## Ge-Si bond breaking by HF2⁻(aq) in SiGe modeled as a Ge(SiH3)2F-SiH3 cluster, 3 further explicit waters, etchant at 1 mol/L, direct path with no adduct
ωB97M-V/SMD//B3LYP-D4 results
remark: this method missed its lab check
Gibbs energy of the reactant complex relative to the separated reactants (25 °C): 16.3 kJ/mol
Gibbs energy of the transition state relative to the separated reactants (Ge-F forms, Si-F forms, Ge-Si breaks and H transfer, 25 °C): 143.3 kJ/mol
Gibbs energy of the product complex relative to the separated reactants (25 °C): -16.2 kJ/mol

## surface decomposition of CHCHCH* to CHCHC* + H* on the Si termination of TiSi2(111) in the C54 phase
RPBE//rev-vdW-DF2 results
activation barrier from the adsorbed reactant: 1.60 eV